Computed values

## gaseous Ti(OMe)3(OSiMe3)⁻, doublet, anion of: trimethoxo(trimethylsiloxo)titanium
ωB97X-D3(BJ) results
center-to-ligand d_min(Ti–O): 1.904 Å
max. central atom-ligand distance d(Ti-O): 1.928 Å
smallest angle subtended at titanium by two bonded oxygen atoms: 104 deg
largest O–Ti–O bond angle: 120 deg